DFT results

Crystal; Space group; Case; Theory; Remark; Result
Zn3SO2; Pm, #6; -; MACE-MPA-0 (machine-learned potential); -; "highest phonon frequency at q = 0 for the cell used in the calculation 466.7 cm⁻¹; E_mix (ref. ZnO and ZnS, both R3m) 84.72 meV/atom"
Y3ScO; Pm-3m, #221; -; LDA; -; volume 21.3 Å^3/atom
TiPtSi; Pnma; -; PET-OMAD-S (machine-learned potential); without LO-TO splitting; highest Γ-point phonon frequency 435 cm⁻¹
Sr2AgAu4Sb3; P-4m2; -; optB88-vdW; -; density of states N(E) averaged over approximately EF ± 0.2 eV 0.313 states/eV per atom
CsKBi2O4; C2, #5; -; r2SCANh; -; theoretical minimum direct band gap 3.175 eV
In3GaP3As; Amm2; +2% biaxial strain in the (001) plane; SevenNet-0 (machine-learned potential); -; "energy relative to the unstrained structure 5.320 meV/atom; half-trace of the in-plane stress tensor (compression negative) 1.629 GPa"
Ni2In3; P-3m1, #164; ε_[11-20] = +1.6%, uniaxial; r²SCAN; -; "density of states N(E) averaged over approximately EF ± 0.2 eV 0.319 states/eV per atom; energy relative to the unstrained structure 1.848 meV/atom; uniaxial normal stress (compression negative) 2.000 GPa"
Cd2PtAg; Pmmm, #47; fixed Mg2PtAg cell; GGA-PBEsol; -; "mean nearest-neighbor separation 2.773 Å; average distance from the Cd site to its 14 nearest neighbors 2.967 Å"